| crystal | symmetry | method | remark | formation energy referenced to the Cmm2 phases of NaCu3ZrSe2S2 and NaCu3ZrTe2S2 [meV/atom] |
|---|---|---|---|---|
| NaCu3ZrTeSeS2 | Cm | PBEsol | doubtful: the cell and its end members may not have kept one structure | -10.40 |